Al3 Li2 Ni3 Sc3 Zn1 (Imm2, No. 44) by r²SCAN+rVV10 => average volume per atom 14 A^3/atom